DFT results

Compound & System & Method & Remark & Cation energy change on optimisation from the neutral molecule's geometry [eV] \\
\hline
gaseous AlH(OH2) & name: aquahydridoaluminium & ωB97M-V//ωB97X-D3(BJ) & a structure keeps a stray imaginary mode & -0.28 \\